Computed values

When FeMnMgO4 (space group #91) is calculated with r2SCAN+U, the 300 K effective density of valence-band states NV is 6.4e+20 cm⁻³, the VB1–VB2 splitting in the spin channel of the VBM is 0.00 eV and the energy offset to the valence-band maximum of the other spin channel is 1.07 eV. We ran DFT-r2SCAN on ZrRhLi4O6 (space group #5) and found that its 300 K effective density of valence-band states NV is 2.1e+20 cm⁻³, its VB1–VB2 splitting in the spin channel of the VBM is 0.13 eV and its energy offset to the valence-band maximum of the other spin channel is 0.21 eV.